DFT results

[PBEsol+DMFT] MnCo3Ga4 (P4/mmm), (110) surface, 5.9 Å film: largest lasting moment of a d shell in the paramagnet = 3.197 μB, largest instantaneous moment of a d shell = 3.418 μB
[OFR2] Ga8P3As2Sb3 (P3m1), neutral gallium-on-antimony antisite (Ga_Sb) (site 3 of 3), 48-site supercell: calculated gap between filled and empty levels = 0.000 eV
[r2SCAN+rVV10] vacancy-ordered double perovskite Rb2ZrCl6, (111) facet, thickness t = 17.5 Å: electron affinity = 3.2 eV
[DFT-PBEsol] Co5NiIn2 (I4/mmm): magnetic moment = 0.9 μB per atom
[AM05] LaInAl (P-6m2), (11-20) facet, thickness t = 9.5 Å: density of states within about 0.2 eV of the Fermi level = 0.827 states/eV per atom
[DFT-r2SCAN] Ta3WMo (C2/m), (010) facet, thickness t = 9.1 Å: work function = 4.8 eV
[r2SCAN+D3(BJ)] ScSbSeTe2 (C2/m), neutral Te vacancy (next to 3 Sb), 30-atom cell: mean outward shift of the defect site's first shell of neighbours = -0.195 Å, largest shift of a host atom = 0.318 Å
[DFT-PBEsol] L12 PdCu3, platinum atom occupying a copper lattice site (Pt_Cu), sublattice concentration 1/24: substitution energy = 0.0 eV
[DFT-r2SCAN] Sc3Pd2Ni (P4/mmm), Au substituting for Pd, 1 in 8: density of states within about 0.4 eV of the Fermi level = 0.649 states/eV per atom
[DFT-PBEsol] Rh3Ni2CuAl6 (C2/m): lowest optical phonon at the zone centre (negative if imaginary) = 78.53 cm⁻¹
[DFT-PBEsol] RbLiGeF6 (P312): electron effective mass = 0.70 electron masses
[r2SCAN+rVV10] AgZnAsO4 (I-4), (100) facet, thickness t = 5.0 Å: electron affinity = 4.0 eV
[r2SCAN+SOC] Ti2GaN MAX phase, silver atom occupying a titanium lattice site (Ag_Ti), sublattice concentration 1/16: substitution energy = 3.5 eV
[DFT-HSE06] Sr2FeTaO6 (P21/c), (010) surface, 8.4 Å film (remark: not the ground state): largest spin moment on one atom = 4.187 μB
[PET-OMAD-S+D3(BJ) (machine-learned potential)] Mg2GaBiN4 (Pmc2_1): bulk modulus = 128 GPa
[sX-LDA] AgAs2 (P21/c), (001) surface, 3.9 Å film (remark: doubtful: it includes the strain energy of another functional's geometry): surface energy = 0.8 J/m²
[optB86b-vdW] VS (P-6m2): density of states within about 0.4 eV of the Fermi level = 0.727 states/eV per atom
[MACE-MPA-0 (machine-learned potential)] CoPt3Cu8Al2 (Pm): formation energy = -0.1 eV per atom
[DFT-PBEsol] SrCuAs (P-6m2), (11-20) facet, thickness t = 8.3 Å: ionization energy = 3.3 eV
[DFT-r2SCAN] Co4PdNi (P3m1): elastic constant C13 = 116.8 GPa, elastic constant C33 = 366.4 GPa, elastic constant C44 = 66.78 GPa, largest spin moment on one atom = 2.004 μB, Poisson's ratio (Hill average) = 0.315, longitudinal speed of sound in a polycrystal = 5.806 km/s
[DFT (LDA)] HfZrO4 (I41md): calculated widest gap near the Fermi level = 4.157 eV, calculated gap between filled and empty levels = 4.157 eV
[DFT-HSE06] CsRb4Br5 (I4/mmm), (110) surface, 13.9 Å film: electron affinity = 1.2 eV
[SevenNet-l3i5 (machine-learned potential)] TiNi2Al (Fm-3m), (110) surface, 8.2 Å film: surface energy = 1.6 J/m²
[DFT-PBEsol] La8PtAs3Te4 (R-3m), neutral missing tellurium atom (v_Te) (site 2 of 2), vs. pure elements, 32 atoms/cell: formation energy = 3.9 eV